Simulation summary

LiIO3 in P63, -1% uniaxial strain along [0001]
functional: r²SCAN
hole mass (harmonic mean over directions): 8.096 m_e

Sc-Ni-Ag compound Sc3Ni2Ag3 in P-62m
functional: r²SCAN
volume: 17.3 Å³/atom

yttrium oxyiodide in R-3m
functional: rev-vdW-DF2
hole mass (harmonic mean over directions): 0.694 m_e

Co3Mn2Al2Ni in P-4m2
functional: PET-OMat-S (machine-learned potential)
elastic constant C44: 139.7 GPa
Poisson's ratio (Hill average): 0.279
longitudinal speed of sound in a polycrystal: 6.694 km/s
transverse speed of sound in a polycrystal: 3.707 km/s
elastic Debye temperature: 541.9 K

C7H5NO5 in P-1
functional: r2SCANh
calculated smallest direct gap: 3.484 eV

rubidium thallium terbium sulfide (Rb2TlTb3S6) in C2/m, at 0.5 GPa
functional: PBEsol
longest distance from Tl to its first shell of neighbours: 3.218 Å
change in volume: -1.066 %

Pd-Cu-Ga compound Pd4Cu3Ga in Pmmm
functional: PBEsol
density of states within about 0.4 eV of the Fermi level: 0.271 states/eV per atom
energy relative to the I4/mmm order: 14.07 meV/atom

PbSnS3 in Cmcm
functional: PET-MAD-S 1.6 (machine-learned potential)
volume: 23.8 Å³/atom